DFT results

r2SCAN gives a neutral oxygen monovacancy in Ta₄BaO₆ (No. 123) (Wyckoff position 1c at (0.5, 0.5, 0), O-rich limit) an unrelaxed formation energy E_f of 5.96 eV and a ΔM_tot of 0.0 Bohr magnetons.
r2SCAN predicts that a (101̄) slab of Ag₃F₈ (No. 14) (terminated by a half layer of Ag over AgF₃) has an outward relaxation of surface Ag atoms relative to the slab center of -1.05 Å.